Calculated properties

S substituting for Co at the coincidence interface of Si-terminated CoSi2(111) with bcc Ta(110), one impurity atom per 1.22 nm², near-coincidence match of 5:8 surface cells, in-plane rotation 24.7°, misfit accommodated by straining the tantalum 0.5% and -1.5% by DFT (PBEsol) (remark: the same calculation in r2SCAN missed its lab check; an idealized interface, with no sites tried inside the Ta; the conductor would break within itself first) → Rice-Wang change in cleavage work per impurity atom (negative when embrittling), impurity left on the CoSi2 side of the cleaved interface -1.67 eV
W substituting for Si at the (113) twin boundary in C54 TiSi2, one solute atom per 0.72 nm², with a the shortest axis and c the longest by DFT (PBEsol) (remark: not checked against measurements; the fracture surfaces are metastable) → Δ(2γ_int) per solute atom in the Rice-Wang model, solute at its most stable site on either fracture surface (negative = embrittling) 0.23 eV
F segregant at the Σ3 (111)[1-10] STGB in bcc W, one segregated atom for every 0.70 nm² of boundary by DFT (r2SCAN) (remark: only its sign was checked against measurements) → Δ(2γ_int) per solute atom in the Rice-Wang model, solute at its most stable site on either fracture surface (negative = embrittling) -3.76 eV, change in ideal work of separation per area, solute in its most stable free-surface site on either side -0.87 J m-2
Cl impurity at the (11-22) symmetric tilt boundary with [1-100] tilt axis in hexagonal close-packed Ru, one segregated atom for every 0.95 nm² of boundary by DFT (r2SCAN) (remark: only its sign was checked against measurements; the host has moments that may be an artifact) → free-surface minus interface segregation energy per solute atom (Rice-Wang, negative = embrittling), with the solute at its as-cleaved surface site -4.89 eV, W_sep(segregated) − W_sep(clean), as-cleaved solute position -0.83 J m-2